compound	symmetry	measured	functional	result
rhombohedral B2 Ba3 O9 W1	R3m, No. 160	-	r2SCAN meta-GGA	shear modulus 37 GPa; Young's modulus 96 GPa
hexagonal Mn1 P1 Zr1	P-62m, No. 189	-	GGA-PBE	density 6.78 g/cm³; energy above competing phases 30 meV/atom; cohesive energy 5.55 eV/atom; states at Fermi level 0.60 per eV per atom
tetragonal Ge1 Ir1 Zn1	P4/nmm, No. 129	-	r2SCAN meta-GGA	density 11.46 g/cm³; states at Fermi level 0.30 per eV per atom
cubic Br3 Fe1 Rb1	Pm-3m, No. 221	Br3 Fe1 Rb1 (P63cm): ordered moment 2.2 μB (powder, for Fe, 1.7 K, triangular model, all Fe moments equal; collinear model fits equally well, neutron diffraction)	HSE06 hybrid DFT	largest atomic moment 3.59 μB; magnetisation 0.00 T
orthorhombic Pd2 Pt1 Y1	Cmcm, No. 63	-	r2SCAN meta-GGA	formation energy -0.92 eV per atom
trigonal Br1 Cd4 Cs1 S4	P3m1, No. 156	-	HSE06 hybrid DFT	calculated least direct gap 2.37 eV; density 4.60 g/cm³; energy above competing phases 81 meV/atom
La3HfSb5	P63/mcm	-	r2SCAN meta-GGA	density 7.72 g/cm³; energy above competing phases -18 meV/atom; cohesive energy 4.63 eV/atom; states at Fermi level 0.30 per eV per atom
MnV2O7	C2	-	r2SCAN+U	net magnetic moment 0.00 μB per atom
hexagonal Ca1 P1	P-62m, No. 189	-	r2SCAN meta-GGA	calculated band gap 0.61 eV
orthorhombic Al1 Cu1 Na2 P2	Ibam, No. 72	-	HSE06 hybrid DFT	calculated least direct gap 2.18 eV
triclinic K2 O8 S2	P-1, No. 2	-	HSE06 hybrid DFT	calculated band gap 6.32 eV
Eu2Lu4Al5	I4/mmm	-	r2SCAN meta-GGA	shear modulus 32 GPa; Young's modulus 78 GPa